Simulation summary

Ru3Al2Si3 (P-1); r2SCAN; Ru–Si nearest-neighbor distance 2.33 Å; Ru–Al nearest-neighbor distance 2.49 Å